RPBE//rev-vdW-DF2 predicts that SiH2F2(ads) → SiHF2(ads) + H(ads) on the Ir(211) surface (remark: it probably has a faster way to split; the saddle is mainly another motion than the bond's breaking; the top lies below the separated reactants or products) has a transition-state energy referenced to the vapour-phase reactant of 0.15 eV.
RPBE//rev-vdW-DF2 predicts that the reaction Ru(tmm)(CO)3* → Ru(tmm)(CO)2* + CO* on Ru(0001) precovered with 7.5 NH per nm² (1.59 nm² cell, tmm: trimethylenemethane) (remark: the barrier may be too high, as the path starts above the reactants' lowest state; an earlier saddle may be higher) has a transition-state energy referenced to the vapour-phase reactant of 0.86 eV.
rev-vdW-DF2 predicts that the reaction MoO2Cl2* → MoO2Cl* + Cl* on Mo(110) precovered with 10.7 Si per nm² (1.12 nm² cell) (remark: this method missed its lab check on clean surfaces' barriers) has a transition-state energy referenced to the vapour-phase reactant of -1.81 eV and a change in transition-state energy from the clean surface, with both energies relative to the gas of 2.68 eV.
rev-vdW-DF2 gives the elementary step *SiI3OC(CH3)(CHC(CH3)(O)) → *acac + *SiI3 over NiSi2(111) (Si-terminated) (acac: acetylacetonate) (remark: this method missed its lab check; only an estimate, as no saddle converged) a transition-state energy referenced to the vapour-phase reactant of -1.27 eV.
optB88-vdW//rev-vdW-DF2 gives the elementary step SiH3Br* → SiH3* + Br* on the Si termination of C54-TiSi2(111) at 17.6 nm⁻² Si precoverage (1.36 nm² of surface per periodic cell) (remark: the same calculation in rev-vdW-DF2 missed its lab check on clean surfaces' barriers; the layer has a lower arrangement that the search missed; the surface itself rearranges; counts from the reactant's rearranged layer; the search may have missed a lower arrangement of the layer) a transition-state energy referenced to the vapour-phase reactant of -0.27 eV.
RPBE//rev-vdW-DF2 predicts that SiFI3* → SiFI2* + I* on the Si-terminated (10-11) surface of hexagonal MoSi2 has a transition-state energy referenced to the vapour-phase reactant of 0.95 eV.
r2SCAN+rVV10//rev-vdW-DF2 gives the reaction Rh(cod)(Cp)* → Rh(Cp)* + cod* on Rh(111) precovered with 5.1 O per nm² (1.57 nm² cell, cod: 1,5-cyclooctadiene) (remark: the same calculation in rev-vdW-DF2 missed its lab check on clean surfaces' barriers; any barrier to entering the layer is left out; DFT didn't follow the whole path; the slab's lower magnetic state isn't used) a transition-state energy referenced to the vapour-phase reactant of -0.15 eV.
r2SCAN+rVV10//rev-vdW-DF2 predicts that the reaction Cu(acac)2* → Cu(CH3C(O)CHC(CH2)O)(acac)* + H* on Al-terminated θ-CuAl2(001) precovered with 15.9 Al per nm² (1.83 nm² cell, acac: acetylacetonate) (remark: the same calculation in rev-vdW-DF2 missed its lab check on clean surfaces' barriers) has a transition-state energy referenced to the vapour-phase reactant of -3.10 eV.